Simulation summary

[LAK on r²SCAN geometries] Re-doped InGaZnO4 (R3m, 11.1% of Zn sites substituted, 1.4×10²¹ cm⁻³), crystal with separate Ga and Zn layers, periodic neutral impurities, cell held at the host r2SCAN lattice, point group 1 at the dopant, SOC neglected (remark: not checked against measurements; another form is close in energy, and other methods may prefer it): shift of the lowest majority-spin component of the split CBM relative to the undoped CBM = -0.457 eV, percentage spectral weight in the lowest-lying majority-spin level of the split conduction band bottom = 46 %, 2nd-lowest majority-spin CBM sublevel shift (doped minus undoped) = 0.283 eV, spectral weight of the second-lowest CBM-derived level (majority spin) = 52 %
[r²SCAN+rVV10] α-cristobalite SiO2(101) with 4.9 single silanols per nm², band of the Hf-O stretch of OH bonded to Hf (mixed with the Ti-O stretch of O bonded to C, Hf and Ti; Hf-O stretch of O bonded to Hf and Ti; 2 modes per cell) at the reacting site after the step Hf-O-H* + Ti(OMe)4 → Hf-O-Ti(OMe)3* + MeOH (earlier: HfCl4 binds at O-H and loses Cl as HCl, then H2O replaces the grafted group's Cl with OH, releasing HCl (three times)), 1.6 nm² cell (remark: such values missed their lab check in r2SCAN+rVV10; the product may have lower forms; less sure, as it couples to atoms that were held): min. harmonic freq. in the band = 524 cm⁻¹, highest harmonic frequency in the band = 545 cm⁻¹